First-principles data

Compound; Space group; Case; lab value; Theory; Remark; Result
Ni₃IrSi₄; R3; Co substituting for Ni (CoNi), 1 out of 12; -; N12; -; mean density of states in a window of roughly ±0.4 eV centred on EF 0.298 states/eV per atom
TiSbSe₄; C2/m; -; -; DFT-LDA; doubtful: it includes the strain energy of another functional's geometry; formation energy -0.61 eV atom⁻¹
L21 GaNi₂Ti (110) surface; -; 4.1 Å thick; -; r2SCAN meta-GGA; -; work function 4.35 eV
ZrPtSSe3; -; Sn substituting for Zr in a sheet, 1 in 6; -; r2SCAN meta-GGA; -; "unit-cell parameter a 3.712 Å; lattice constant b 6.213 Å; thickness d from the bottommost to the topmost atom 3.235 Å; mean distance between the dopant and its 6 nearest neighbours 2.662 Å; relative change in area per atom 1.063 %"
filled beta-Mn-type Ni₂Mo₃N; -; neutral Mo vacancy (VMo), supercell of 24 atoms; -; r2SCAN meta-GGA; -; "average outward movement of the atoms coordinating the defect site -0.057 Å; largest atomic shift in the host crystal 0.093 Å"
ZnCd₃S₃Te (010) surface; Cm; 4.1 Å thick; -; HSE06 hybrid DFT; -; surface energy σ 0.21 J/m2
HgAu₂Li₂Hf; Cm; -; -; WC; -; calculated energy band gap 0.00 eV
Mo₉NbTa₂; Immm; -; -; optPBE-vdW; -; formation energy -0.11 eV atom⁻¹
cubic BaZrO3; Pm-3m; Ir substituting for Zr, 1 in 8; -; DFT (PBEsol); -; ΔE_sub 8.44 eV
Ga₂CdSe₂Te₂; C2; Bi substituting for Te (BiTe), 1 out of 10; -; PBEsol+D3(BJ); -; "total magnetic moment per cell 0.997 μB; largest on-site spin moment 0.217 μB"
PbScIO₆; P312; neutral O vacancy (VO), supercell of 27 atoms; -; r2SCAN meta-GGA; -; "average outward movement of the atoms coordinating the defect site 0.079 Å; largest atomic shift in the host crystal 0.298 Å"
WTaS₂Se₂; P3m1; neutral Se vacancy (VSe) (next to 3 Ta), 24-atom cell, chemical potentials of the pure elements; -; TM; doubtful: it includes the strain energy of another functional's geometry; defect formation energy 2.58 eV
V₂ZrHfS₈; C2/m; sheet, layer count 2; -; r2SCAN+D3(BJ); -; electron affinity (EA) 6.12 eV
Ir₅CrV₄; P4/mmm; -; -; DFT (PBEsol); -; formation energy -0.44 eV atom⁻¹
AgAlS₂ (silver aluminum sulfide); P3m1; Ga substituting for Ag (GaAg), 1 out of 9; undoped AgAlS2 (chalcopyrite, I-42d): band gap = 3.13 eV; HSE06 hybrid DFT; -; "calculated largest energy gap near the Fermi level 2.155 eV; calculated gap between the highest occupied and lowest unoccupied levels 2.155 eV"
Ni₂Co₅Rh; Pmmn; neutral Co-on-Ni antisite (CoNi), 32-atom cell, chemical potentials of the pure elements; -; HSE06 hybrid DFT; doubtful: it includes the strain energy of another functional's geometry; defect formation energy -0.41 eV